{"formula": "ordered Sn0.5Ge0.5P", "sg": "Ima2", "xc": "r²SCAN", "orbital-resolved DOS at E_F for Sn 5s (eV⁻¹ per Sn atom)": 0.10, "orbital-resolved DOS at E_F for Sn 5p (eV⁻¹ per Sn atom)": 0.16, "orbital-resolved DOS at E_F for Ge 4s (eV⁻¹ per Ge atom)": 0.11, "orbital-resolved DOS at E_F for Ge 4p (eV⁻¹ per Ge atom)": 0.16, "orbital-resolved DOS at E_F for P 3p (eV⁻¹ per P atom)": 0.16}
{"formula": "bismuth scandium oxide", "sg": "Pcca", "xc": "r²SCAN", "electron effective mass m_n* (density of states) [mₑ]": 0.45, "effective density of states in the conduction band at 300 K [cm^-3]": 7.6e+18, "energy separation between the two lowest conduction bands [eV]": 0.97, "m_h* [mₑ]": 1.4, "density-of-states mass m_d* for holes [mₑ]": 1.8, "effective valence band density of states (300 K) [cm^-3]": 6.2e+19}
{"formula": "C2H18N18", "sg": "P-1", "xc": "r2SCAN+rVV10", "average Bader volume per C atom [Å3]": 5.5, "average Bader volume per H atom [Å3]": 3.1, "average Bader volume per N atom [Å3]": 13.5}
{"formula": "TiInK2Br6", "sg": "P-1", "xc": "r2SCAN+U+rVV10", "formation energy from the elements [eV atom⁻¹]": -1.49}